Q: What does HSE06 give for Li4SrSb2 [R-3m] (+4.5% shear strain between [1-100] and [0001]) (remark: without LO-TO splitting)?
A: The maximum zone-center phonon frequency (no LO-TO splitting) is 396 1/cm.

Q: What does HSE06 give for the Ru-Pt compound RuPt [Pmmn]?
A: The density of electronic states g(E) within roughly 0.2 eV on either side of the Fermi level is 0.679 states/eV per atom and the mean magnitude of the group velocity on the Fermi surface is 6.124 10⁵ m/s.